compound; space group; system; theory; remark; ²⁹Si isotropic hf coupling (Axx + Ayy + Azz)/3 [MHz]; axial spin-dipolar term b of the ²⁹Si A-tensor (A∥ = a_iso + 2b) [MHz]
zinc-blende SiGe; F-43m; vacancy of Si, an ordered alloy, charge +1, spin 1/2, about C3v symmetry, nucleus: Si with 4 Ge at 2.40 to 2.43 Å, 5.95 Å from the atom with the most spin, mean of 3 alike; HSE06; "sensitive to the k-mesh; the isotropic part lacks core polarization"; -10.7; -3.13
c-Si; -; Cr(i)–B(Si) complex, charge +1, spin 2, about Cs symmetry, nucleus: Si with 4 Si at 2.35 to 2.46 Å and 1 Cr at 2.47 Å, 2.47 Å from the atom with the most spin, mean of 2 alike; HSE06; the isotropic part lacks core polarization; 9.06; -1.71
4H-SiC; -; F(C) defect, 4H polytype, charge +2, spin 1/2, on the quasi-cubic site of C, about Cs symmetry, nucleus: Si with 3 C at 1.82 to 1.85 Å and 1 F at 1.87 Å, 3.52 Å from the atom with the most spin; HSE06; "this charge is never the stable one; the isotropic part lacks core polarization"; -15.0; -5.81
beta-Si3N4; P63/m; As on N's site, charge -3, spin 1/2, on the N site with 3 Si at a mean 1.74 Å, about C1 symmetry, nucleus: Si with 3 N at 1.80 to 1.98 Å and 1 As at 2.28 Å, 2.28 Å from the atom with the most spin; DD-PBE0 on HSE06 geometries; "this charge is never the stable one; the isotropic part lacks core polarization"; -156; -13.4
alpha-quartz SiO2; -; V(O)–Sn(Si) complex, charge +1, spin 1/2, about C1 symmetry, nucleus: Si with 4 O at 1.58 to 1.81 Å, part of the defect, 4.13 Å from the atom with the most spin; DD-PBE0 on HSE06 geometries; "this charge is never the stable one; the isotropic part lacks core polarization"; 0.56; -0.31
sinoite (Si2N2O); -; V(N)–C(N) complex, charge +3, spin 1/2, about C1 symmetry, nucleus: Si with 1 O at 1.56 Å, 1 N at 1.64 Å and 1 C at 1.75 Å, 1.75 Å from the atom with the most spin; PBEsol on HSE06 geometries; the isotropic part lacks core polarization; 45.4; -2.33
zircon (ZrSiO4); -; V(Zr) defect, charge +1, spin 1/2, about C1 symmetry, nucleus: Si with 4 O at 1.60 to 1.70 Å, 1.7 Å from the atom with the most spin; HSE06; "the state is in doubt; the isotropic part lacks core polarization"; 32.8; -1.04